First-principles data

According to harmonic transition-state theory on RPBE//rev-vdW-DF2, the elementary step SiFI* → SiI* + F* on the Si-terminated (011) surface of IrSi (axes b < a < c) (remark: an adsorbate has partly split) has a 300 °C reverse rate constant per site at unit coverages, log10(k/s⁻¹) of 8.9.

At the RPBE//rev-vdW-DF2 level, CH3CCH adsorbed on the Mo(111) surface (remark: the same calculation in rev-vdW-DF2 missed its lab check) shows an adsorbate binding energy (negative = attractive) of -2.04 eV and a formation energy referenced to gas-phase CH4 and H2 of 2.93 eV.

At the r2SCAN level, ZnO (hexagonal, P63mc) with 2.78% Sc occupancy on the Zn site (1.2×10²¹ cm⁻³) (non-SOC calculation, ordered array of neutral impurities, host at its undoped r2SCAN lattice constants) (remark: not checked against measurements) shows an electron–dopant scattering potential (rms matrix element × cell volume) for states 0.60 Å⁻¹ apart and 1.05 eV from the band edge of 21 eV Å³.

At the r2SCAN+rVV10 level, niobium atom replacing hafnium in a free-standing 1T-HfS2 monolayer (remark: such values missed their lab check) shows a (-/2-) level relative to the valence band maximum of 2.00 eV, a (-/2-) level's depth below the conduction band minimum of -0.37 eV and a vacuum-referenced (-1/-2) charge transition level of -4.71 eV.

At the r2SCAN level, Cu in Fm-3m, cubic ([111] tensile test at a constant confining pressure of 8 GPa, other stresses relaxed, stress and strain measured from the hydrostatically compressed state) (remark: past the first instability in r2SCAN) shows a lateral strain normal to both the tensile axis and [1-10] at 12.5% elongation of -2.3 %, a lateral strain normal to both the tensile axis and [1-10] at 15% elongation of -2.6 %, a lateral strain normal to both the tensile axis and [1-10] at 17.5% elongation of -2.8 %, a lateral strain normal to both the tensile axis and [1-10] at 20% elongation of -3.0 %, a lateral strain normal to both the tensile axis and [1-10] at 22.5% elongation of -3.2 % and a lateral strain normal to both the tensile axis and [1-10] at 25% elongation of -3.4 %.

According to r2SCAN+rVV10//rev-vdW-DF2, SiClF2_ads → SiClF_ads + F_ads on silicon-terminated TiSi2(111) with the C54 structure (remark: not checked against measurements) has a ΔrE for separately adsorbed species of 0.48 eV.

At the r2SCAN level, Sn-doped GaAs (F-43m, 3.4×10²⁰ cm⁻³, 1.56% of Ga sites substituted) (non-SOC calculation, ordered array of neutral impurities, host at its undoped r2SCAN lattice constants) (remark: not checked against measurements) shows a Fermi level relative to the conduction band minimum in the rigid-band model of the undoped host with the same number of electrons of 0.624 eV and a N(EF) of the undoped host with rigid bands filled to the same electron concentration of 2.4e+21 per eV per cm³.

According to r2SCAN, Co replacing Si at the (110) twin boundary in NiSi with the MnP structure (most compressed Si substitutional site, solute coverage 1/0.68 nm⁻²) (remark: not checked against measurements) has an impurity segregation energy with respect to a substitutional lattice site in bulk NiSi (negative if bound) of -0.83 eV.